First-principles data

r²SCAN gives cubic Laves phase NaAu2 an unscreened plasma frequency of 5.8 eV, an rms Fermi velocity of 1.04 ×10⁶ m/s, an Allen–Dynes logarithmically averaged phonon energy of 7.6 meV, a root-mean-square phonon energy ħω_2 weighted by electron–phonon coupling of 9.4 meV, an Eliashberg function moment 2∫ω α²F(ω) dω of 27 meV² and an energy below which phonons contribute 50% of the EPC constant λ of 7.1 meV.
r²SCAN gives Sr2Ca6Ir intermetallic (space group Fm-3m) an unscreened plasma frequency of 2.5 eV, an rms Fermi velocity of 0.34 ×10⁶ m/s, an Allen–Dynes logarithmically averaged phonon energy of 9.9 meV, a root-mean-square phonon energy ħω_2 weighted by electron–phonon coupling of 14 meV, an Eliashberg function moment 2∫ω α²F(ω) dω of 28 meV² and an energy below which phonons contribute 50% of the EPC constant λ of 8.9 meV.
r²SCAN predicts that NiAs-type TiAs (space group P63/mmc) has an unscreened plasma frequency of 3.5 eV, an rms Fermi velocity of 0.32 ×10⁶ m/s, an electronic density of states N(EF) for both spin directions of 0.82 per eV per atom, a dimensionless electron–phonon coupling (EPC) strength λ of 0.33, a transport electron-phonon coupling constant of 0.38 and a λtr-weighted median phonon energy of 22 meV.
r²SCAN predicts that Ca2Pd2Ag intermetallic (space group Immm) has a plasma energy ħω_p along a of 4.9 eV, a plasma frequency along the b axis of 5.2 eV and a plasma energy along the c axis of 4.2 eV.
r²SCAN gives L12 PdCu3 (space group Pm-3m) an unscreened plasma frequency of 7.2 eV, an rms Fermi velocity of 0.80 ×10⁶ m/s, an electronic density of states N(EF) for both spin directions of 0.39 per eV per atom, a dimensionless electron–phonon coupling (EPC) strength λ of 0.13, a transport electron-phonon coupling constant of 0.13 and a λtr-weighted median phonon energy of 18 meV.
r²SCAN predicts that Sc2Ni2Sn intermetallic (space group P4/mbm) has a plasma energy ħω_p along a of 3.1 eV and a plasma energy along the c axis of 6.1 eV.
r²SCAN gives Sr3Pd4Ge4 (strontium palladium germanide) (space group Immm) an unscreened plasma frequency of 3.9 eV, an rms Fermi velocity of 0.54 ×10⁶ m/s, an electronic density of states N(EF) for both spin directions of 0.43 per eV per atom, a dimensionless electron–phonon coupling (EPC) strength λ of 0.49, a transport electron-phonon coupling constant of 0.60 and a λtr-weighted median phonon energy of 9.0 meV.
GGA-PBEsol predicts that keithconnite (Pd20Te7) has an unscreened plasma frequency of 2.4 eV, an rms Fermi velocity of 0.28 ×10⁶ m/s, an electronic density of states N(EF) for both spin directions of 0.48 per eV per atom, a dimensionless electron–phonon coupling (EPC) strength λ of 0.52, a transport electron-phonon coupling constant of 0.51 and a λtr-weighted median phonon energy of 7.9 meV.